Q: What does PET-OMat-S (machine-learned potential) give for HfRuVN3 (hafnium ruthenium vanadium nitride) in Imm2, no. 44 (remark: without LO-TO splitting)?
A: The maximum zone-center phonon frequency (no LO-TO splitting) is 612 cm⁻¹.

Task: estimate the DFT (PBEsol) result for intermetallic Nb3Mo2Ru in P4/mmm, no. 123 (on the lattice of V3Mo2Ru).
Answer: phonon-limited basal-plane resistivity at 300 K 6.842 μΩ·cm, phonon-limited resistivity along the c axis at 300 K 10.83 μΩ·cm, total EPC strength λ 0.382 and average distance an electron travels between collisions at 300 K 11.73 nm